1. NaLiSeO4 [#82], (100) slab, slab thickness = 10.5 Å: HSE06 surface energy per unit area 0.3 J/m2
2. CsCaInBr6 [P312], (11-20) surface, 14.4 Å film: PET-OMat-S (machine-learned potential) surface energy per unit area 0.1 J/m2
3. AuSbS2 [P-1], (010) surface, 11.6 Å film: PBEsol surface energy per unit area 0.4 J/m2
4. intermetallic MgTi2Pt2 [#127], (100) slab, slab thickness = 11.3 Å: HSE06 (remark: doubtful: it includes the strain energy of another functional's geometry) surface energy per unit area 2.3 J/m2
5. hafnium nickel silicide (HfNi2Si2) [#139], (100) slab, slab thickness = 5.6 Å: SevenNet-l3i5 (machine-learned potential) surface energy per unit area 1.8 J/m2
6. Y5Ru4Ni [P4/mmm], (101) surface, 13.2 Å film: r2SCAN surface energy per unit area 1.9 J/m2
7. NaHgF3 [R3c], (11-20) surface, 8.8 Å film: LDA (remark: doubtful: it includes the strain energy of another functional's geometry) surface energy per unit area 0.4 J/m2
8. palladium platinum germanide (PdPtGe) [#119], (100) slab, slab thickness = 7.9 Å: HSE06 (remark: doubtful: it includes the strain energy of another functional's geometry) surface energy per unit area 1.3 J/m2
9. BaPd2InAl [P4/nmm], (100) surface, 9.1 Å film: mBEEF (remark: doubtful: it includes the strain energy of another functional's geometry) surface energy per unit area 0.7 J/m2
10. intermetallic FeCu2Al4 [#139], (101) slab, slab thickness = 11.5 Å: PBEsol surface energy per unit area 1.7 J/m2
11. intermetallic CaLaZnIn [#216], (110) slab, slab thickness = 8.0 Å: vdW-DF3-opt1 (remark: doubtful: it includes the strain energy of another functional's geometry) surface energy per unit area 0.9 J/m2
12. intermetallic Cr5Al [#123], (101) slab, slab thickness = 8.2 Å: PET-OMat-S (machine-learned potential) surface energy per unit area 2.8 J/m2